First-principles data

Crystal & Space group & System & Theory & Remark & Result \\
\hline
NaAgYInI6 & R3 & -2% biaxial strain in the (0001) plane & PET-MAD-S 1.6 (machine-learned potential) & - & lowest zone-centre optic mode frequency (negative when imaginary) 28.80 cm^-1 \\
orthorhombic Nb-Rh compound NbRh₅ & No. 65 & -1.2% biaxial strain in the (001) plane & HSE & - & calculated electronic band gap 0.0 eV \\
rhombohedral ScV₃O₆ (scandium vanadium oxide) & No. 146 & - & r²SCAN & - & D(E) averaged from about 0.4 eV below to about 0.4 eV above EF 0.391 states/eV per atom; spin polarization near the Fermi level 99.96 %; maximum zone-centre vibrational frequency of the computational cell 613.6 cm^-1; highest spin magnetic moment among all atomic sites 1.669 μ_B; formation energy referenced to the R3̄c phases of V₂O₃ and Sc₂O₃ 21.28 meV atom⁻¹ \\
rhombohedral Ir-Ni compound Ir₄Ni & No. 166 & -3% biaxial strain in the (0001) plane & DFT-LDA & - & D(E) averaged from about 0.2 eV below to about 0.2 eV above EF 1.154 states/eV per atom \\
RbCa2Cl5 & Immm & +2.4% shear strain between [010] and [100] & r²SCAN & without LO-TO splitting & highest Γ-point phonon frequency 256 cm^-1 \\
AlB2-type B₂Zr & - & +4.5% shear strain between [0001] and [1-100] & HSE & without LO-TO splitting & highest Γ-point phonon frequency 804 cm^-1 \\
orthorhombic SSc₃Se₂ & No. 71 & +2% uniaxial strain along [001] & HSE & - & D(E) averaged from about 0.2 eV below to about 0.2 eV above EF 0.412 states/eV per atom; total energy per atom referenced to zero strain 2.303 meV atom⁻¹; uniaxial stress (+ tensile, − compressive) 1.886 GPa \\
cubic BiCuGe & No. 216 & - & PET-OMat-S (machine-learned potential) & without LO-TO splitting & highest Γ-point phonon frequency 124 cm^-1 \\
hexagonal Mo-Ru-Ni compound Mo₃Ru₂Ni & No. 187 & - & GGA-PBEsol & - & lowest zone-centre optic mode frequency (negative when imaginary) 68.98 cm^-1 \\
trigonal Ca₂CoO₂Se₂Zn & No. 156 & - & DFT-LDA & not the ground state & D(E) averaged from about 0.2 eV below to about 0.2 eV above EF 0.383 states/eV per atom; spin polarization near the Fermi level -68.67 %; highest spin magnetic moment among all atomic sites 2.161 μ_B \\
tetragonal Hf-Al-Mn compound HfAl₂Mn₃ & No. 123 & +3.6% shear strain between [100] and [001] & r²SCAN & - & mean nearest-neighbour distance 2.645 angstrom; shortest bond length from Hf to its first coordination sphere 2.827 angstrom; d_max from Hf to its first coordination shell 3.288 angstrom \\
orthorhombic Mn-Li compound MnLi₅ & No. 65 & on the lattice of MnPt5 & r²SCAN & - & lowest zone-centre optic mode frequency (negative when imaginary) 180.6 cm^-1 \\
orthorhombic MgGa₂SnN₄ (magnesium gallium tin nitride) & No. 25 & - & mBJ & doubtful & directionally averaged hole effective mass (harmonic mean) 1.412 m_0 \\
trigonal Al₄AsB₂Sb₅ & No. 156 & +6.75% shear strain between [0001] and [1-100] & GGA-PBEsol & - & lowest zone-centre optic mode frequency (negative when imaginary) 28.53 cm^-1 \\
tetragonal AlNbO₄ (aluminum niobium oxide) & No. 109 & - & PBEsol0+SOC & - & cell volume per atom 10 A^3/atom \\
tetragonal Ga₂AlAs₃ (gallium aluminum arsenide) & No. 119 & +2% biaxial strain in the (001) plane & GGA-PBEsol & - & lowest zone-centre optic mode frequency (negative when imaginary) 74.62 cm^-1; average κL at 300 K 28.08 W m⁻¹ K⁻¹; 300 K lattice thermal conductivity (LTC) transverse to the c axis 31.18 W m⁻¹ K⁻¹; lattice thermal conductivity (κxx + κyy + κzz)/3 at 300 K with one isotope per element 28.48 W m⁻¹ K⁻¹ \\